Calculated properties

Pt2Ni2SiGe3 (space group Pm), neutral Ge-on-Ni antisite (next to 4 Ge, 4 Pt and 2 Si), 32-atom cell by r2SCAN+rVV10 => D(E) averaged from about 0.4 eV below to about 0.4 eV above EF 0.344 states/eV per atom
luzonite-type Ga3InP4 (space group P-43m) by HSE06@PBE => computed energy band gap 2.0 eV
Sc3Th (space group Pm-3m) by LDA (remark: doubtful) => D(E) averaged from about 0.4 eV below to about 0.4 eV above EF 1.407 states/eV per atom, mixing enthalpy (reference states: Th and Sc, both in space group Fm-3m) -3.304 meV per atom
TiO2 (titanium dioxide) (space group P6222) by GGA-PBE => mean clamped-ion dielectric constant 3.657; vs observed: TiO2 (rutile, P42/mnm): electronic permittivity = 7.33 (low temperature)